First-principles data

## PbCr in P2_13, cubic
PBEsol+DMFT results
remark: not the ground state
largest screened d-shell local moment in the paramagnetic phase: 4.183 Bohr magnetons
maximum short-time (τ = 0) d-shell moment: 4.294 Bohr magnetons

## Pd2Te in P6_3/mmc, hexagonal
PBEsol+DMFT results
largest screened d-shell local moment in the paramagnetic phase: 0.029 Bohr magnetons
maximum short-time (τ = 0) d-shell moment: 0.709 Bohr magnetons
mass enhancement factor: 1.042

## C18H12CuS12 in P-1, triclinic, -0.75% biaxial strain in the (010) plane
PBEsol+DMFT results
largest screened d-shell local moment in the paramagnetic phase: 0.119 Bohr magnetons
maximum short-time (τ = 0) d-shell moment: 0.454 Bohr magnetons
mass enhancement factor: 1.063

## Mn2Fe3Pt2Ni3 in P4/mmm
PBEsol+DMFT results
remark: not the ground state
largest screened d-shell local moment in the paramagnetic phase: 3.491 Bohr magnetons
maximum short-time (τ = 0) d-shell moment: 3.664 Bohr magnetons

## Fe3Ge in Pm-3m
PBEsol+DMFT results
largest screened d-shell local moment in the paramagnetic phase: 1.518 Bohr magnetons
maximum short-time (τ = 0) d-shell moment: 2.182 Bohr magnetons
mass enhancement factor: 3.960

## bilayer nickelate Ni2La3O6, -2.4% biaxial strain in the (001) plane
PBEsol+DMFT results
largest screened d-shell local moment in the paramagnetic phase: 0.309 Bohr magnetons
maximum short-time (τ = 0) d-shell moment: 1.020 Bohr magnetons
mass enhancement factor: 2.250

## Zn2Ni9Fe in P4/mmm, tetragonal
PBEsol+DMFT results
largest screened d-shell local moment in the paramagnetic phase: 2.369 Bohr magnetons
maximum short-time (τ = 0) d-shell moment: 2.649 Bohr magnetons

## PdCu3Ca2Ge2P2 in C2, monoclinic, +2.4% biaxial strain in the (001) plane, other dimensions held
PBEsol+DMFT results
largest screened d-shell local moment in the paramagnetic phase: 0.014 Bohr magnetons
maximum short-time (τ = 0) d-shell moment: 0.669 Bohr magnetons
mass enhancement factor: 1.003

## Ni6GaZr in P4/mmm, tetragonal
PBEsol+DMFT results
largest screened d-shell local moment in the paramagnetic phase: 0.091 Bohr magnetons
maximum short-time (τ = 0) d-shell moment: 1.007 Bohr magnetons
mass enhancement factor: 1.494

## AlNiO3 in R3c
PBEsol+DMFT results
largest screened d-shell local moment in the paramagnetic phase: 0.779 Bohr magnetons
maximum short-time (τ = 0) d-shell moment: 1.423 Bohr magnetons
mass enhancement factor: 2.771

## AlCu2Nb in Fm-3m, cubic
PBEsol+DMFT results
largest screened d-shell local moment in the paramagnetic phase: 0.257 Bohr magnetons
maximum short-time (τ = 0) d-shell moment: 1.786 Bohr magnetons
mass enhancement factor: 1.161

## NbGe in Immm, orthorhombic, -1.5% uniaxial strain along [100]
PBEsol+DMFT results
largest screened d-shell local moment in the paramagnetic phase: 0.043 Bohr magnetons
maximum short-time (τ = 0) d-shell moment: 1.741 Bohr magnetons
mass enhancement factor: 1.104

## MnNi5Zn6 in Immm
PBEsol+DMFT results
largest screened d-shell local moment in the paramagnetic phase: 3.084 Bohr magnetons
maximum short-time (τ = 0) d-shell moment: 3.289 Bohr magnetons

## AuIr2CoY2 in C2/m, monoclinic
PBEsol+DMFT results
largest screened d-shell local moment in the paramagnetic phase: 0.980 Bohr magnetons
maximum short-time (τ = 0) d-shell moment: 1.657 Bohr magnetons
mass enhancement factor: 1.863

## Al6CrMn in P4/mmm, tetragonal
PBEsol+DMFT results
largest screened d-shell local moment in the paramagnetic phase: 1.662 Bohr magnetons
maximum short-time (τ = 0) d-shell moment: 2.449 Bohr magnetons

## Sc3RhCo2 in I4/mmm, at 4.5 GPa
PBEsol+DMFT results
largest screened d-shell local moment in the paramagnetic phase: 0.240 Bohr magnetons
maximum short-time (τ = 0) d-shell moment: 1.424 Bohr magnetons
mass enhancement factor: 1.409

## MnRb2Br4 in I4/mmm, tetragonal
PBEsol+DMFT results
remark: not the ground state
largest screened d-shell local moment in the paramagnetic phase: 4.862 Bohr magnetons
maximum short-time (τ = 0) d-shell moment: 4.876 Bohr magnetons

## AlNi5Se2 in I4/mmm, tetragonal
PBEsol+DMFT results
largest screened d-shell local moment in the paramagnetic phase: 0.073 Bohr magnetons
maximum short-time (τ = 0) d-shell moment: 1.020 Bohr magnetons
mass enhancement factor: 1.380

## IrTi2Ge2 in P4/mbm, tetragonal
PBEsol+DMFT results
largest screened d-shell local moment in the paramagnetic phase: 0.199 Bohr magnetons
maximum short-time (τ = 0) d-shell moment: 1.640 Bohr magnetons
mass enhancement factor: 1.192

## IrNiFe2Ge8 in Immm, orthorhombic
PBEsol+DMFT results
largest screened d-shell local moment in the paramagnetic phase: 0.520 Bohr magnetons
maximum short-time (τ = 0) d-shell moment: 1.696 Bohr magnetons
mass enhancement factor: 1.592

## NiWP in P-62m, hexagonal, -3.6% uniaxial strain along [0001], other dimensions held
PBEsol+DMFT results
largest screened d-shell local moment in the paramagnetic phase: 0.036 Bohr magnetons
maximum short-time (τ = 0) d-shell moment: 0.983 Bohr magnetons
mass enhancement factor: 1.076

## CuPdCoFe3 in P3m1, trigonal
PBEsol+DMFT results
largest screened d-shell local moment in the paramagnetic phase: 2.346 Bohr magnetons
maximum short-time (τ = 0) d-shell moment: 2.625 Bohr magnetons

## TiPtGeSi in P4mm, tetragonal
PBEsol+DMFT results
largest screened d-shell local moment in the paramagnetic phase: 0.182 Bohr magnetons
maximum short-time (τ = 0) d-shell moment: 1.634 Bohr magnetons
mass enhancement factor: 1.113

## Al2InCr in I4/mmm, tetragonal
PBEsol+DMFT results
largest screened d-shell local moment in the paramagnetic phase: 2.008 Bohr magnetons
maximum short-time (τ = 0) d-shell moment: 2.712 Bohr magnetons